{"formula": "SnGa2La5", "sg": "I4/mcm", "case": "neutral antisite Sn on the Ga sublattice (Sn_Ga), supercell size: 32 atoms", "xc": "LDA", "near-Fermi-level density of states (DOS, window half-width ≈ 0.4 eV) [states/eV per atom]": 1.143}
{"formula": "Ba2CN2Br2", "sg": "C2/m", "xc": "r2SCAN", "theoretical minimum direct energy gap [eV]": 4.470}
{"formula": "Sn4Ir4Ca3", "sg": "I-42m", "case": "Cd at the Sn position (Cd_Sn), 1-in-12 replacement", "xc": "HSE06", "substitution energy [eV]": 1.46}
{"formula": "Sc3Ir3Ge2Si", "sg": "P31m", "case": "Pt substituting for Ir, 1 in 9", "xc": "WC", "near-Fermi-level density of states (DOS, window half-width ≈ 0.4 eV) [states/eV per atom]": 0.385}
{"formula": "Rh2IrW", "sg": "Amm2", "case": "Nb at the W position (Nb_W) (site 2 of 2), 1-in-8 replacement", "xc": "HISS", "near-Fermi-level density of states (DOS, window half-width ≈ 0.4 eV) [states/eV per atom]": 0.433}
{"formula": "Au3AgCs6I2", "sg": "C2", "xc": "r2SCAN", "enthalpy of formation [eV atom⁻¹]": -0.75}
{"formula": "Ru3Nb5", "sg": "P4/mmm", "case": "neutral antisite Nb on the Ru sublattice (Nb_Ru) (site 1 of 2), supercell size: 32 atoms", "xc": "r2SCAN", "near-Fermi-level density of states (DOS, window half-width ≈ 0.4 eV) [states/eV per atom]": 0.965}
{"formula": "CaRbBrI2", "sg": "P21/m", "case": "(010)-oriented surface, 6.9 Å thin film", "xc": "MACE-MPA-0 (machine-learned potential)", "surface formation energy [J/m^2]": 0.20}